Computed values

When MnIr2Ga intermetallic in No. 225 is calculated with PBEsol+SOC, the calculated E_gap is 0.00 eV.

When Y6PdPtAg4 intermetallic in No. 139 is calculated with hybrid DFT (HSE06), the calculated E_gap is 0.00 eV.

When V2Nb2CN3 in No. 38 is calculated with r2SCAN+rVV10, the calculated E_gap is 0.00 eV.

We ran hybrid DFT (HSE06) on Hf2In2N (hafnium indium nitride) in No. 166 (external pressure of 4 GPa) and found that its calculated E_gap is 0.00 eV.

We ran HSE06+D3 on Ga2SeS in No. 12 and found that its calculated E_gap is 2.16 eV.

When B4P3N in Imm2 (+2% biaxial strain in the (010) plane) is calculated with evGW@r2SCAN, the calculated E_gap is 1.15 eV.

When CrB-type YSi (+1.6% uniaxial deformation along [100]) is calculated with hybrid DFT (HSE06), the calculated E_gap is 0.00 eV. As measured, unstrained YSi (Cmcm) has a band gap of 0 eV (metallic, no gap).

When ScZrN2 (scandium zirconium nitride) in No. 166 is calculated with hybrid DFT (HSE06), the calculated E_gap is 0.00 eV.

We ran GW (G₀W₀@HSE06) on InAlAsSb in No. 25 (biaxially strained by -2.4% in the (100) plane) and found that its calculated E_gap is 1.27 eV.

We ran hybrid DFT (HSE06) on Ba2Sc2O5 in C2/m and found that its calculated E_gap is 5.23 eV.

When Sn2S2SeTe in P1 is calculated with vdW-DF3-opt1, the calculated E_gap is 0.00 eV.

When Ti3S5Te in No. 157 is calculated with rVV10, the calculated E_gap is 0.00 eV.

When Sc2TiTe4 in Cmmm is calculated with DFT (r2SCAN), the calculated E_gap is 0.00 eV.

We ran vdW-DF3-opt1 on SnO2 (tin oxide) in No. 14 (remark: doubtful: it relaxed to a cell whose proportions differ from the given one's by over 8%) and found that its calculated E_gap is 0.70 eV. In experiments on SnO2 (tetragonal, P42/mnm), the band gap is 3.6 eV.

When NaZnP (sodium zinc phosphide) in No. 194 is calculated with GW (G₀W₀@r2SCAN), the calculated E_gap is 2.16 eV.

When ZnAlSbTe in No. 160 (-1% uniaxial deformation along [1-100]) is calculated with AK13, the calculated E_gap is 2.10 eV.